DFT results

| crystal | space group | functional | result |
|---|---|---|---|
| C25H31O2Rh | #1 | r2SCAN+rVV10 | electron mass (at 2° from [01−1]) 6.6 m_e |
| Li4Pt3O8 | R-3m | DFT-r2SCAN | distance to the next valence band 0.48 eV |
| Al2GaAgSc4 | #166 | DFT-r2SCAN | plasma frequency 3.10 eV; rms Fermi velocity 3.18 ×10⁵ m/s; resistivity times mean free path 18.7 ×10⁻¹⁶ Ω m²; lowest plasma frequency 3.09 eV; highest plasma frequency 3.12 eV; resistivity times mean free path along best axis 18.6 ×10⁻¹⁶ Ω m² |
| FeGdTeO6 | #163 | r2SCAN+U | energy above hull 0.0 meV/atom; density 6.32 g/cm³; formation energy with spin-orbit coupling -2.158 eV/atom |